DFT results

Crystal	Space group	System	Method	Remark	Formation energy [eV]
MgMnCr4Se8	F-43m	neutral Cr vacancy, 28-atom cell, from the pure elements	MS1	doubtful: it includes the strain energy of another functional's geometry	4.07